| Formula | Space group | System | experimental value | Functional | Remark | Result |
|---|---|---|---|---|---|---|
| tetragonal LaCuOSe | P4/nmm | - | LaCuOSe (P4/nmm): hole mass 1.6 m_e (1.7e+21 carriers per cm³, 298 K, Mg-doped, degenerate p-type, epitaxial film, free-carrier absorption) | AM05 | - | directional harmonic mean hole mass ⟨1/mh*⟩⁻¹ 0.580 m₀ |
| cubic ordered Ge0.125Si0.875 | P-43m | -0.75% biaxial strain in the (001) plane | - | PBE | without LO-TO splitting | highest optical phonon frequency at Γ 501 cm-1 |
| rhombohedral Ca4PdO6 | R-3c | -2.4% biaxial strain in the (0001) plane | - | PBE | - | atomic volume 12.6 Å^3/atom |
| trigonal PbSi2Ge3 | P3m1 | - | - | r²SCAN | - | average DOS within approximately ±0.2 eV of the Fermi level 0.125 states/eV per atom |
| rhombohedral Cd2AlIn3O8 | R-3m | +1.2% biaxial strain in the (0001) plane | - | LDA | - | effective mass of electrons 0.16 m₀ |
| orthorhombic LaVO3 | Pnma | spins alternating (110) planes | - | PBE | - | ρ_calc 6.517 g/cm3; nearest-neighbor distance averaged over all atoms 2.082 Å |
| hexagonal Ga2BiI | P-6m2 | - | - | rev-vdW-DF2 | - | average DOS within approximately ±0.2 eV of the Fermi level 0.252 states/eV per atom |
| h-MgO | P6_3/mmc | - | MgO (periclase, Fm-3m): shear modulus 130.3 GPa (298 K); MgO (rock-salt, Fm-3m): Young's modulus 300 GPa | PET-OMAD-S (machine-learned potential) | - | G_VRH 57.59 GPa; aggregate Young's modulus Y (VRH) 150.3 GPa; ΔE relative to the B1 phase 67.18 meV per atom |